First-principles data

compound & system & functional & remark & log10 of the uptake rate on O-covered Ru over that on SiO2 (150 °C) \\
\hline
Ru(0001), with a quarter layer of O in hcp hollows (2×2) versus amorphous SiO2 with 4.1 OH per nm² & initial uptake of tricarbonyl(trimethylenemethane)ruthenium with no inhibitor, under 10 Pa of precursor & transition-state theory on r2SCAN+rVV10 (no better than guessing on published processes) & this method missed its lab check on sticking probabilities; first steps on ideal surfaces, not a film's selectivity; one patch of a glass that a learned potential made; the reference surface relaxed to a lower form; the slab has a lower form; this approach missed its lab check on selectivity; uptake on O-covered Ru may be too high & 7.6 \\